Ge₃P₂As in C2/m / PBEsol / mean distance from the Ge site to its 4 nearest neighbours 2.420 Å
ordered ZnGe₀.₅Si₀.₅N₂ in Pm / r2SCAN / mean distance from the Ge site to its 4 nearest neighbours 1.890 Å
ordered Ge₀.₅Si₀.₅O₂ in C222₁ / r2SCAN (remark: doubtful: two programs disagree under PBEsol) / mean distance from the Ge site to its 4 nearest neighbours 1.738 Å
ordered Ge₀.₂₅Si₀.₇₅ in C2/m / r2SCAN / mean distance from the Ge site to its 4 nearest neighbours 2.404 Å
Na2ZnGeSeS3 in Cm / r2SCAN / mean distance from the Ge site to its 4 nearest neighbours 2.266 Å